DFT results

According to LAK on r²SCAN geometries, an O atom (bonded to 1 In and 2 Ga at 1.88 to 2.20 Å) in amorphous InGaZnO4 (defect-free, quenched sample 3) (remark: such values missed their lab check; a learned potential made the glass) has a quadrupole coupling C_Q of ¹⁷O of 3.86 MHz.